With r²SCAN, we obtain for monoclinic Pt2Rh5 (space group C2/m, #12) an E_f of -0.02 eV/atom.
With r²SCAN, we obtain for Li2ZnSnS4 (space group Pc) an atomic volume of 21.4 Å^3/atom.